Simulation summary

## Sn7ZnO8 (Amm2)
GW (G0W0 from r²SCAN) results
calculated largest energy gap near the Fermi level: 1.214 eV
calculated gap between the highest occupied and lowest unoccupied levels: 1.214 eV

## Ga4Al3As7 (P1, triclinic), lead substitutional on aluminum (PbAl) (site 2 of 2), substituted fraction x = 1/6
DD-r²SCANH results
remark: doubtful: a hybrid seldom loses a moment, so this one has probably kept a false state from its start
calculated largest energy gap near the Fermi level: 1.016 eV
calculated gap between the highest occupied and lowest unoccupied levels: 0.000 eV
total magnetic moment per cell: 0.000 μB
maximum spin magnetic moment on a single atom: 0.000 μB

## CuInAl4O8 (F-43m, cubic), neutral indium-on-aluminum antisite (InAl), supercell size: 56 atoms
B3PW91 results
calculated largest energy gap near the Fermi level: 2.032 eV
calculated gap between the highest occupied and lowest unoccupied levels: 2.032 eV

## CsScHgF6 (P312, trigonal), neutral oxygen at an interstitial site (O_i), supercell size: 27 atoms
r²SCAN+D3(BJ)-ATM results
calculated largest energy gap near the Fermi level: 3.442 eV
calculated gap between the highest occupied and lowest unoccupied levels: 3.442 eV

## Zn2In2O5 (R3m)
AM05 results
calculated largest energy gap near the Fermi level: 0.965 eV
calculated gap between the highest occupied and lowest unoccupied levels: 0.965 eV
measured: Zn2In2O5 (phase not stated): band gap 2.9 eV (3.6e+20 carriers per cm³)

## SiO2 (silicon dioxide) (P212121, orthorhombic), gold substitutional on silicon (AuSi) (site 2 of 2), substituted fraction x = 1/16
DD-RSH-CAM results
remark: doubtful
calculated largest energy gap near the Fermi level: 4.408 eV
measured: undoped SiO2 (amorphous): band gap 8.9 eV (approximate)

## cristobalite-type germanium oxide (P41212, tetragonal), lithium substitutional on germanium (LiGe), substituted fraction x = 1/8
HISS results
calculated largest energy gap near the Fermi level: 3.586 eV
calculated gap between the highest occupied and lowest unoccupied levels: 0.318 eV
total magnetic moment per cell: 1 μB
maximum spin magnetic moment on a single atom: 0.427 μB
measured: undoped GeO2 (rutile, P42/mnm): band gap 4.68 eV

## YAlGe2O7 (C2, monoclinic), neutral vacancy on the germanium sublattice (VGe), supercell size: 33 atoms
LAK results
calculated largest energy gap near the Fermi level: 2.257 eV
calculated gap between the highest occupied and lowest unoccupied levels: 0.746 eV

## BeGePAs (I212121), neutral Ge-on-P antisite, 64-atom cell
HSE06 results
calculated largest energy gap near the Fermi level: 1.130 eV
calculated gap between the highest occupied and lowest unoccupied levels: 0.000 eV

## In8Te3Se3S2 (Pm, monoclinic), neutral sulfur-on-indium antisite (SIn) (site 8 of 8), supercell size: 32 atoms
r²SCAN+D3(BJ) results
calculated largest energy gap near the Fermi level: 0.380 eV
calculated gap between the highest occupied and lowest unoccupied levels: 0.146 eV

## Rb2Mn3Se4 (Ibam, orthorhombic)
HSE06 results
remark: not the ground state
calculated largest energy gap near the Fermi level: 2.340 eV
calculated gap between the highest occupied and lowest unoccupied levels: 2.340 eV
maximum spin magnetic moment on a single atom: 4.505 μB

## BeCdHgS3 (P3m1, trigonal), neutral vacancy on the sulfur sublattice (VS) (next to 3 Cd and 1 Hg), supercell size: 24 atoms
HSE06 results
calculated largest energy gap near the Fermi level: 2.157 eV
calculated gap between the highest occupied and lowest unoccupied levels: 2.157 eV

## CdZn5S3Se3 (Cm)
HSE06 results
calculated largest energy gap near the Fermi level: 2.533 eV
calculated gap between the highest occupied and lowest unoccupied levels: 2.533 eV

## Mg2WO5 (Cmcm, orthorhombic)
DD-r²SCANH results
calculated largest energy gap near the Fermi level: 5.118 eV
calculated gap between the highest occupied and lowest unoccupied levels: 5.118 eV

## Cu3TaS3Te (R3m), Mn substituting for Cu, 1 in 12
PBEsol results
calculated largest energy gap near the Fermi level: 0.427 eV
calculated gap between the highest occupied and lowest unoccupied levels: 0.427 eV

## YTiNO2 (I212121, orthorhombic), neutral vacancy on the titanium sublattice (VTi), supercell size: 40 atoms
HSE06 results
remark: doubtful
calculated largest energy gap near the Fermi level: 1.432 eV

## Sn2Ge2STe3 (Pm, monoclinic), neutral vacancy on the tellurium sublattice (VTe) (next to 1 Ge and 2 Sn), supercell size: 32 atoms
HSE06 results
calculated largest energy gap near the Fermi level: 0.949 eV
calculated gap between the highest occupied and lowest unoccupied levels: 0.949 eV

## SnGeSi2O8 (P-4), N substituting for O (next to 1 Si), 1 in 16
HSE06 results
remark: doubtful
calculated largest energy gap near the Fermi level: 3.218 eV

## pyrochlore lanthanum stannate, hafnium substitutional on tin (HfSn), substituted fraction x = 1/8
PBEsol results
calculated largest energy gap near the Fermi level: 3.008 eV
calculated gap between the highest occupied and lowest unoccupied levels: 3.008 eV
measured: undoped La2Sn2O7 (pyrochlore, Fd-3m): band gap 4.3 eV

## SrGa4O7 (C2/c, monoclinic), arsenic substitutional on oxygen (AsO) (site 4 of 4), substituted fraction x = 1/14
HSE06 results
calculated largest energy gap near the Fermi level: 1.486 eV
calculated gap between the highest occupied and lowest unoccupied levels: 1.486 eV
total magnetic moment per cell: 1 μB
maximum spin magnetic moment on a single atom: 0.364 μB

## LaCu2BiO2Se2 (P4mm, tetragonal)
M11 results
calculated largest energy gap near the Fermi level: 5.618 eV
calculated gap between the highest occupied and lowest unoccupied levels: 5.618 eV

## In2Al2AsSb3 (P1, triclinic), neutral vacancy on the aluminum sublattice (VAl) (next to 2 As and 2 Sb), supercell size: 32 atoms
HSE06 results
calculated largest energy gap near the Fermi level: 1.052 eV
calculated gap between the highest occupied and lowest unoccupied levels: 0.000 eV

## Li5CrCl8 (Cmmm), neutral Li vacancy (site 2 of 2), 28-atom cell
MS1 results
calculated largest energy gap near the Fermi level: 2.835 eV
calculated gap between the highest occupied and lowest unoccupied levels: 0.000 eV

## Tl2ZnSiTe4 (I-42m, tetragonal), neutral vacancy on the zinc sublattice (VZn), supercell size: 32 atoms
HSE06 results
calculated largest energy gap near the Fermi level: 0.920 eV
calculated gap between the highest occupied and lowest unoccupied levels: 0.000 eV